First-principles data

| formula | space group | theory | shear modulus [GPa] | Young's modulus [GPa] | measured |
|---|---|---|---|---|---|
| LiHoRh<sub>2</sub> intermetallic | Fm-3m | r2SCAN | 39 | 105 | - |
| GeSi<sub>7</sub>O<sub>16</sub> | P3<sub>1</sub>21 | r2SCAN | 41 | 92 | - |
| Ag<sub>2</sub>CdGeS<sub>4</sub> | Pmn2<sub>1</sub> | r2SCAN+rVV10 | 15 | 41 | - |
| BiClF<sub>2</sub> | P2<sub>1</sub>/m | r2SCAN+rVV10 | 25 | 66 | - |
| PuVSi<sub>3</sub> (plutonium vanadium silicide) | P6<sub>3</sub>/mmc | r2SCAN | 94 | 224 | - |
| NiAuBi2 | P-3m1 | r2SCAN | 26 | 71 | - |
| SbO<sub>2</sub>(OH) | P2<sub>1</sub>/c | r2SCAN | 34 | 86 | - |
| Y<sub>4</sub>O (yttrium oxide) | C2/c | r2SCAN | 25 | 64 | - |
| SnSb<sub>4</sub>O<sub>12</sub> | Pbcn | r2SCAN | 24 | 58 | - |
| SrAs2O6 | P-31m | PBEsol | 62 | 158 | - |
| Ce<sub>2</sub>Pt<sub>3</sub>Al<sub>5</sub> intermetallic | Cmc2<sub>1</sub> | r2SCAN | 49 | 128 | - |
| La<sub>2</sub>MnO<sub>2</sub>Se<sub>2</sub> | Cmc2<sub>1</sub> | r2SCAN | 35 | 92 | - |
| NaZn<sub>2</sub>GaSe<sub>4</sub> (sodium zinc gallium selenide) | I-42m | r2SCAN | 18 | 47 | - |
| Lu<sub>7</sub>Pd<sub>2</sub>Te<sub>2</sub> (lutetium palladium telluride) | Imm2 | r2SCAN+rVV10 | 35 | 90 | - |
| CuGa3As2Te2 | P-4m2 | r2SCAN | 36 | 90 | - |
| cubic NbC | - | r2SCAN | 215 | 524 | shear modulus = 188 GPa (B1, 300 K), Young's modulus = 580 GPa |
| Sc<sub>2</sub>Sn<sub>2</sub>O<sub>7</sub> (scandium tin oxide) | Pmmn | r2SCAN | 80 | 210 | - |
| IrAl2Si2 | C2/m | PBEsol | 62 | 163 | - |
| VSbO<sub>4</sub> | Pnna | r2SCAN+rVV10 | 23 | 64 | - |
| padmaite (BiPdSe) | - | r2SCAN | 31 | 83 | - |
| WMoSi<sub>4</sub> (tungsten molybdenum silicide) | P4/mmm | r2SCAN | 203 | 469 | - |
| La<sub>5</sub>As<sub>4</sub>Br | I4/m | r2SCAN+rVV10 | 40 | 100 | - |
| A15 Zr<sub>3</sub>Au | Pm-3n | r2SCAN | 56 | 146 | - |
| Ag<sub>5</sub>InSn intermetallic | P2<sub>1</sub>/m | r2SCAN | 27 | 73 | - |
| SrNiGe (strontium nickel germanide) | Pnma | r2SCAN | 28 | 72 | - |
| Ag3Al | P63/mmc | r2SCAN | 25 | 71 | - |
| Hg3ZrTe2Cl6 | P21/c | r2SCAN+rVV10 | 9 | 23 | - |
| chalcopyrite ZnSnP2 | I-42d | r2SCAN+rVV10 | 44 | 110 | - |
| Rh2InSi | Pmmn | r2SCAN | 58 | 155 | - |
| Ga<sub>2</sub>PbTe (gallium lead telluride) | I-42d | r2SCAN+rVV10 | 22 | 56 | - |
| Y<sub>4</sub>AgHg<sub>3</sub> intermetallic | I4/mmm | PBEsol | 29 | 78 | - |
| Cd(H<sub>2</sub>PO<sub>2</sub>)<sub>2</sub> | C2/c | r2SCAN+rVV10 | 9 | 24 | - |